First-principles data

lanthanum magnesium titanate (space group P2$_1$/c, No. 14), on the r2SCAN structure | G0W0 from HSE06 | computed band-gap energy: 5.65 eV
Ba$_7$SeS$_5$ (space group Cmcm, No. 63) | r2SCAN+rVV10 | computed band-gap energy: 0.00 eV
ZrCr$_2$Li$_3$S$_6$ (space group C2/m, No. 12) | hybrid DFT (HSE06) | computed band-gap energy: 0.54 eV
PuCrCsO$_6$ (space group Imma, No. 74) | hybrid DFT (HSE06) | computed band-gap energy: 1.17 eV
rutile titanium dioxide (space group P4$_2$/mnm, No. 136), on the r2SCAN structure | G0W0 from HSE06 | computed band-gap energy: 3.60 eV; vs measured: band gap 3.0 eV (rutile, direct)
HgIrP$_2$O$_8$ (space group C2/m, No. 12) | hybrid DFT (HSE06) | computed band-gap energy: 1.22 eV
RbCoF3 (space group Cmcm) | hybrid DFT (HSE06) | computed band-gap energy: 4.96 eV
chalcopyrite copper gallium sulfide | GW (G0W0 from r2SCAN) | computed band-gap energy: 2.16 eV; vs measured: band gap 2.5 eV (chalcopyrite)
Pt$_2$MgBa$_3$O$_9$ (space group P$\bar{3}$m1, No. 164) | hybrid DFT (HSE06) | computed band-gap energy: 0.45 eV
NpY$_3$Rb$_3$S$_8$ (space group R$\bar{3}$m, No. 166) | r2SCAN+rVV10 | computed band-gap energy: 1.51 eV
K3PbNp3S8 (space group R-3m) | hybrid DFT (HSE06) | computed band-gap energy: 0.94 eV
iron trigallide (space group P4$_2$/mnm, No. 136), on the r2SCAN structure | G0W0 from PBE | computed band-gap energy: 0.59 eV
Ga$_3$CuAs$_2$Te$_2$ (space group P$\bar{4}$m2, No. 115) | GW (G0W0 from r2SCAN) | computed band-gap energy: 0.98 eV
KBaZnF6 (space group P312) | hybrid DFT (HSE06) | computed band-gap energy: 0.73 eV
pyrite-type osmium ditelluride, on the HSE06 structure | G0W0 from HSE06 | computed band-gap energy: 0.51 eV
CrMn$_3$Te$_4$ (space group P$\bar{3}$m1, No. 164) | hybrid DFT (HSE06) | computed band-gap energy: 0.35 eV